Calculated properties

* Ba<sub>4</sub>Zr<sub>2</sub>HfTiO<sub>12</sub> (I4mm, no. 107): rSCAN enthalpy of mixing ΔH<sub>mix</sub> from the P4mm end members Ba<sub>2</sub>ZrTiO<sub>6</sub> and Ba<sub>2</sub>ZrHfO<sub>6</sub> 9.312 meV atom⁻¹
* Ti<sub>2</sub>CN(1 1 0) surface (P4/mmm, no. 123), slab thickness = 6.4 Å: LDA (remark: doubtful: it includes the strain energy of another functional's geometry) surface energy γ 2.0 J m⁻²
* Ag3Sb (Pmmn), (100) surface, 4.9 Å film: PBEsol+D3 density of states within about 0.2 eV of the Fermi energy 0.205 states/eV per atom
* HfTiC<sub>2</sub> (P4/mmm, no. 123): LDA density of states within about 0.2 eV of the Fermi energy 0.153 states/eV per atom, mean magnitude of the group velocity on the Fermi surface 5.139 10⁵ m/s